Simulation summary

| compound | space group | system | method | remark | result |
|---|---|---|---|---|---|
| CuAu-I ordered InGaAs2 | P-4m2 | C on As's site next to C on As's site, In and Ga in alternate (001) planes (the real alloy is mostly random), charge +2, C1 symmetry, local vibrational mode: the highest of 4 found about its light atoms, mainly a stretch of C-C | r²SCAN | - | harmonic vibrational frequency 1894 cm^-1; harmonic wavenumber for a supercell of 64 lattice sites with single-k-point sampling 1899 cm^-1; harmonic vibrational frequency with carbon-13 substituted for both of the defect's carbon-12 atoms 1820 cm^-1 |
| SiO<sub>2</sub>(101) (α-cristobalite, 4.9 single silanols/nm²) | - | band of the Si-O stretch of OH bonded to Mg and Si (one mode per cell) at the reacting site after the step O-SiMe3* + MgCp2 → O-Mg(C5H5)* + Si(C5H5)Me3 (earlier: SiMe3(NMe2) binds at O-H and loses NMe2 as HNMe2), 1.6 nm² cell | rev-vdW-DF2 | such values missed their lab check in r2SCAN+rVV10; the product may have lower forms | harmonic frequency 821 cm^-1 |
| hydroxylated α-Al<sub>2</sub>O<sub>3</sub>(0001) (15.3 bridging OH/nm²) | - | band of the bend of OH bonded to two Al (mixed with the rock of CH3 bonded to Si; the 3rd highest in wavenumber of 3 such; 5 modes per cell) at the reacting site before the step O-SiMe3* + Al2Me6 → O-Al2Me5* + SiMe4 (earlier: SiMe3(NMe2) binds at O-H and loses NMe2 as HNMe2), 1.4 nm² cell | r2SCAN+rVV10 | such values missed their lab check in r2SCAN+rVV10 | harmonic freq. (intensity-weighted avg.) 827 cm^-1; harmonic wavenumber with deuterium substituted for hydrogen 669 cm^-1 |
| bare Ru(0001) surface | - | band of the rock of CH3 bonded to C (mixed with the skeletal bend at N bonded to two C and Ru; the 5th highest in wavenumber of 5 such; one mode per cell) at the reacting site after the step SiH3(NiPr2) → SiH3* + NiPr2*, 1.0 nm² cell | PBEsol | such values missed their lab check in r2SCAN+rVV10; the product may have lower forms | harmonic frequency 430 cm^-1 |
| rutile germanium oxide | P4<sub>2</sub>/mnm | Ga-on-Ge substitution neighboring a N-on-O substitution (Ga<sub>Ge</sub>–N<sub>O</sub>), charge +4, C1 symmetry, further mode above the host's phonon bands: the 2nd highest of 3, largest on an O with 1 Ga and 2 Ge as neighbours | r²SCAN | - | harmonic vibrational frequency 898 cm^-1 |
| wurtzite GaN | P63mc | Li on Ga's site, charge -2, C3v symmetry, local vibrational mode: the 3rd highest of 7, 2-fold degenerate, in a phonon gap | RPBE at r2SCAN's lattice | its lab check passed, but had no case like this | harmonic vibrational frequency 544 cm^-1 |
| NH<sub>2</sub>/NH-terminated β-Si<sub>3</sub>N<sub>4</sub>(10-10) (4.5 NH<sub>2</sub> nm⁻², 4.5 NH nm⁻²) | - | band of the bend of NH bonded to two Si (2 modes per cell) at the reacting site before the step N-H* + Hf(NMe2)4 → N-Hf(NMe2)3* + HNMe2, 1.3 nm² cell | r2SCAN+rVV10 | such values missed their lab check in r2SCAN+rVV10 | harmonic freq. (intensity-weighted avg.) 1167 cm^-1; harmonic wavenumber with deuterium substituted for hydrogen 972 cm^-1 |
| A-lanthanum(III) oxide | - | Zr-on-La substitution neighboring a native O interstitial (Zr<sub>La</sub>–O<sub>i</sub>), charge +2, at a 6-fold site of O, C1 symmetry, local vibrational mode: the only one found about its light atoms, mainly a stretch of O-O | HSE06 at r2SCAN's lattice | its lab check passed, but had no case like this | harmonic vibrational frequency 1206 cm^-1 |
| hydroxylated wurtzite ZnO(0001) surface at a bridging OH coverage of 5.6 nm⁻² | - | band of the O-H stretch of weakly hydrogen-bonded OH bonded to three Zn (one mode per cell) at the reacting site after the step O-H* + MoO2Cl2 → O-MoO2Cl* + HCl, 1.1 nm² cell | PBEsol | such values missed their lab check in r2SCAN+rVV10; the slab has an unscreened polarization field; the product may have lower forms | harmonic frequency 3661 cm^-1 |
| amorphous InGaZnO<sub>4</sub> with no adsorbates | - | band of the rock of CH3 bonded to Al (the lower in wavenumber of 2 such; one mode per cell) at the reacting site after the step AlMe2* → AlMe* + Me* (earlier: AlMe3 monomer dissociates at its bond to Me), 1.2 nm² cell | PBEsol | such values missed their lab check in r2SCAN+rVV10; one small patch, and a learned potential made the glass; the product may have lower forms | harmonic frequency 639 cm^-1 |
| diamond (carbon) | - | Sn at a substitutional site neighboring a native C interstitial (Sn<sub>C</sub>–C<sub>i</sub>), charge +1, Cs symmetry, local vibrational mode: the highest of 4 found about its light atoms | RPBE at r2SCAN's lattice | the defect has a further local mode, which wasn't calculated | harmonic vibrational frequency 1919 cm^-1 |
| adsorbate-free InAs(110) | - | band of the antisymmetric Mo-O stretch of O bonded to In and Mo (one mode per cell) at the reacting site after the step MoO2Cl2 → MoO2Cl* + Cl*, 1.6 nm² cell | PBEsol | the product may have lower forms | harmonic frequency 859 cm^-1 |
| 2×1-reconstructed (100) face of silicon with one hydrogen atom chemisorbed on every dimer atom | - | band of the Si-B stretch of BH bonded to B and Si (mixed with the motion of the slab's own bonds; one mode per cell) at the reacting site after the step Si-H* + B2H6 → Si-B2H5* + H2, 1.2 nm² cell | PBEsol | the product may have lower forms | harmonic frequency 587 cm^-1 |
| bare Ir(111) | - | band of the skeletal bend at B bonded to two F and Ir (mixed with the Ir-B stretch of B bonded to two F and Ir; symmetric B-F stretch of F bonded to B; the higher in wavenumber of 2 such; one mode per cell) at the reacting site before the step F* + BF2* → BF3 (earlier: BF3 dissociates at its bond to F), 1.0 nm² cell | rev-vdW-DF2 | such values missed their lab check in r2SCAN+rVV10 | harmonic frequency 560 cm^-1 |
| amine-functionalized monoclinic HfO<sub>2</sub>(001) (3.8 bridging NH<sub>2</sub> per nm², 3.8 bridging OH per nm²) | - | band of the wag of NH2 bonded to two Hf (mixed with the Mo-O stretch of O bonded to Hf and Mo; one mode per cell) at the reacting site after the step N-H* + MoO2Cl2 → N-MoO2Cl* + HCl, 1.1 nm² cell | r2SCAN+rVV10 | such values missed their lab check in r2SCAN+rVV10; the product may have lower forms | harmonic frequency 785 cm^-1 |
| bare W(110) | - | band of the antisymmetric deformation of CH3 bonded to Si and W (mixed with the umbrella of CH3 bonded to Si and W; the lower in wavenumber of 2 such; 2 modes per cell) at the reacting site after the step SiMe3(NMe2) → SiMe3* + NMe2*, 1.1 nm² cell | r2SCAN+rVV10 | such values missed their lab check in r2SCAN+rVV10; the product may have lower forms | harmonic freq. (intensity-weighted avg.) 1309 cm^-1; harmonic wavenumber with deuterium substituted for hydrogen 942 cm^-1 |
| monoclinic gallia | - | N-on-O substitution neighboring a N-on-O substitution (N<sub>O</sub>–N<sub>O</sub>), charge +2, at a 3-fold site of O, Ci symmetry, local vibrational mode: the only one, mainly a stretch of N-N | r²SCAN | its lab check passed, but had no case like this | harmonic vibrational frequency 1554 cm^-1; harmonic LVM frequency (defect nitrogen pair as ¹⁵N¹⁵N instead of ¹⁴N¹⁴N) 1501 cm^-1 |
| zinc-blende InP | F-43m | N on P's site next to a vacancy of P, charge +1, C1 symmetry, local vibrational mode: the highest of 3, mainly a stretch of In-N | HSE06 at r2SCAN's lattice | the structure may be metastable in r2SCAN | harmonic wavenumber for a supercell of 64 lattice sites with single-k-point sampling 502 cm^-1 |
| bare Al(111) surface | - | band of the antisymmetric N-C stretch of CH3 bonded to N (mixed with the rock of CH3 bonded to N; the lower in wavenumber of 2 such; one mode per cell) at the reacting site before the step SiMe3* → SiMe2* + Me* (earlier: SiMe3(NMe2) dissociates at its bond to NMe2), 1.1 nm² cell | r2SCAN+rVV10 | such values missed their lab check in r2SCAN+rVV10 | harmonic frequency 1042 cm^-1; harmonic wavenumber with deuterium substituted for hydrogen 814 cm^-1 |
| (NH<sub>2</sub> + H)/AlN(10-10) at full coverage (one NH<sub>2</sub> atop each surface Al, one H atop each surface N) | - | gain peak (mostly the antisymmetric C-H stretch of CH3 bonded to N; the highest in wavenumber of 3 such) in the infrared difference spectrum (after less before, reacting groups only, field normal to the surface, 20 cm-1 line width) of the step N-H* + Hf(NMe2)4 → N-Hf(NMe2)3* + HNMe2, 0.9 nm² cell | r2SCAN+rVV10 | noisy force constants; the product may have lower forms | harmonic frequency 3055 cm^-1 |
| hydroxylated monoclinic ZrO<sub>2</sub>(001) slab carrying 7.5 bridging OH groups per square nanometer | - | band of the O-H stretch of weakly hydrogen-bonded OH bonded to two Zr (2 modes per cell) at the reacting site after the step O-H* + HfCl4 → O-HfCl3* + HCl, 1.1 nm² cell | r2SCAN+rVV10 | such values missed their lab check in r2SCAN+rVV10; the product may have lower forms | harmonic freq. (intensity-weighted avg.) 3729 cm^-1; harmonic wavenumber with deuterium substituted for hydrogen 2715 cm^-1 |
| zinc-blende CdTe | F-43m | As on Te's site next to P on Te's site, charge +1, Cs symmetry, local vibrational mode: the highest of 4, mainly a stretch of As-P | RPBE at r2SCAN's lattice | - | harmonic wavenumber for a supercell of 64 lattice sites with single-k-point sampling 352 cm^-1 |
| 2H-tungsten diselenide | P6<sub>3</sub>/mmc | N-on-Se substitution neighboring a Re-on-W substitution (N<sub>Se</sub>–Re<sub>W</sub>), 2H polytype, at the measured lattice, charge 0, Cs symmetry, local vibrational mode: the highest of 4 | HSE06 | - | harmonic vibrational frequency 581 cm^-1 |